K3Bi3ZrS8 (No. 166)
functional: r2SCAN+rVV10
avg. Bader charge (K): 0.82 e
avg. Bader charge (Bi): 1.40 e
avg. Bader charge (Zr): 2.21 e
avg. Bader charge (S): -1.11 e

BaMg3Zn (P21/m)
functional: r²SCAN
avg. Bader charge (Ba): 1.04 e
avg. Bader charge (Mg): 0.44 e
avg. Bader charge (Zn): -2.37 e

CsTlCdSe2 (No. 12)
functional: r2SCAN+rVV10
avg. Bader charge (Cs): 0.78 e
avg. Bader charge (Tl): 0.39 e
avg. Bader charge (Cd): 0.76 e
avg. Bader charge (Se): -0.97 e

CaPd3Sn (No. 63)
functional: r²SCAN
avg. Bader charge (Ca): 1.41 e
avg. Bader charge (Pd): -0.61 e
avg. Bader charge (Sn): 0.42 e

sillimanite (Al2SiO5) (No. 62)
functional: r²SCAN
avg. Bader charge (Al): 2.59 e
avg. Bader charge (Si): 3.33 e
avg. Bader charge (O): -1.70 e

Sc2ZrCu (No. 123)
functional: r²SCAN
avg. Bader charge (Sc): 1.27 e
avg. Bader charge (Zr): -0.90 e
avg. Bader charge (Cu): -1.64 e

Mn2RhPd9 (No. 123)
functional: r²SCAN
avg. Bader charge (Mn): 0.96 e
avg. Bader charge (Rh): 0.13 e
avg. Bader charge (Pd): -0.23 e

Y3Ni7Si2 (No. 166)
functional: r²SCAN
avg. Bader charge (Y): 1.59 e
avg. Bader charge (Ni): -0.71 e
avg. Bader charge (Si): 0.10 e

Ta2Mo9 (No. 12)
functional: r²SCAN
avg. Bader charge (Ta): 0.60 e
avg. Bader charge (Mo): -0.13 e

RbZnSbBr6 (No. 149)
functional: r2SCAN+rVV10
avg. Bader charge (Rb): 0.86 e
avg. Bader charge (Zn): 1.11 e
avg. Bader charge (Sb): 1.44 e
avg. Bader charge (Br): -0.57 e

MgPt2Al (Fm-3m)
functional: r²SCAN
avg. Bader charge (Mg): 1.64 e
avg. Bader charge (Pt): -1.86 e
avg. Bader charge (Al): 2.08 e

Y4ScTe5 (No. 87)
functional: r2SCAN+rVV10
avg. Bader charge (Y): 1.62 e
avg. Bader charge (Sc): 1.50 e
avg. Bader charge (Te): -1.60 e

NbRuPd (Cmcm)
functional: r²SCAN
avg. Bader charge (Nb): 1.29 e
avg. Bader charge (Ru): -0.81 e
avg. Bader charge (Pd): -0.48 e

Na3CrSiO4(CO3) (P21/m)
functional: r2SCAN+U
avg. Bader charge (Na): 0.89 e
avg. Bader charge (Cr): 1.91 e
avg. Bader charge (Si): 3.31 e
avg. Bader charge (C): 2.34 e
avg. Bader charge (O): -1.46 e

PtO2(O2) (No. 12)
functional: r2SCAN+rVV10
avg. Bader charge (Pt): 1.59 e
avg. Bader charge (O): -0.40 e

Zr4Cu2In5 (No. 10)
functional: r²SCAN
avg. Bader charge (Zr): 1.19 e
avg. Bader charge (Cu): -0.99 e
avg. Bader charge (In): -0.56 e

SrTcPH (P4/nmm)
functional: r²SCAN
avg. Bader charge (Sr): 1.46 e
avg. Bader charge (Tc): 0.24 e
avg. Bader charge (P): -0.96 e
avg. Bader charge (H): -0.74 e

C10H8N4O3S (P21)
functional: r2SCAN+rVV10
avg. Bader charge (C): 0.41 e
avg. Bader charge (H): 0.17 e
avg. Bader charge (O): -1.33 e
avg. Bader charge (N): -1.04 e
avg. Bader charge (S): 2.68 e

Ba4InPu3O12 (No. 2)
functional: r2SCAN+U
avg. Bader charge (Ba): 1.59 e
avg. Bader charge (In): 1.93 e
avg. Bader charge (Pu): 2.45 e
avg. Bader charge (O): -1.30 e

Sr3ZrSi2O9 (No. 14)
functional: r²SCAN
avg. Bader charge (Sr): 1.65 e
avg. Bader charge (Zr): 2.68 e
avg. Bader charge (Si): 3.31 e
avg. Bader charge (O): -1.58 e

HfCuSiP (No. 129)
functional: r²SCAN
avg. Bader charge (Hf): 1.69 e
avg. Bader charge (Cu): 0.17 e
avg. Bader charge (Si): -0.62 e
avg. Bader charge (P): -1.24 e

InGa2Sb3 (No. 9)
functional: r2SCAN+rVV10
avg. Bader charge (In): 0.50 e
avg. Bader charge (Ga): 0.38 e
avg. Bader charge (Sb): -0.42 e

Pb2MnV2O8(OH) (No. 11)
functional: r2SCAN+U
avg. Bader charge (Pb): 1.54 e
avg. Bader charge (Mn): 1.89 e
avg. Bader charge (V): 2.26 e
avg. Bader charge (O): -1.13 e
avg. Bader charge (H): 0.64 e

V4Mo5 (No. 12)
functional: r²SCAN
avg. Bader charge (V): 0.63 e
avg. Bader charge (Mo): -0.50 e

Cs2MgCdBr6 (No. 166)
functional: r2SCAN+rVV10
avg. Bader charge (Cs): 0.86 e
avg. Bader charge (Mg): 1.72 e
avg. Bader charge (Cd): 1.09 e
avg. Bader charge (Br): -0.76 e

KMoP2O7 (No. 14)
functional: r2SCAN+U
avg. Bader charge (K): 0.90 e
avg. Bader charge (Mo): 2.13 e
avg. Bader charge (P): 3.88 e
avg. Bader charge (O): -1.54 e

CsK2HgF6 (No. 14)
functional: r²SCAN
avg. Bader charge (Cs): 0.93 e
avg. Bader charge (K): 0.90 e
avg. Bader charge (Hg): 1.59 e
avg. Bader charge (F): -0.72 e

La2Au3InAl4 (No. 115)
functional: r²SCAN
avg. Bader charge (La): 1.54 e
avg. Bader charge (Au): -2.62 e
avg. Bader charge (In): -0.74 e
avg. Bader charge (Al): 1.38 e

Sc3Ga2 (No. 140)
functional: r²SCAN
avg. Bader charge (Sc): 1.42 e
avg. Bader charge (Ga): -2.13 e

C10H8Cl2O4 (P-1)
functional: r2SCAN+rVV10
avg. Bader charge (C): 0.45 e
avg. Bader charge (H): 0.09 e
avg. Bader charge (O): -1.19 e
avg. Bader charge (Cl): -0.20 e

Rb3Np3TiS8 (No. 166)
functional: r2SCAN+rVV10
avg. Bader charge (Rb): 0.81 e
avg. Bader charge (Np): 1.90 e
avg. Bader charge (Ti): 1.84 e
avg. Bader charge (S): -1.25 e

C7H15NO10Zn (No. 2)
functional: r2SCAN+rVV10
avg. Bader charge (N): -1.34 e
avg. Bader charge (H): 0.53 e
avg. Bader charge (Zn): 1.42 e
avg. Bader charge (C): 0.66 e
avg. Bader charge (O): -1.27 e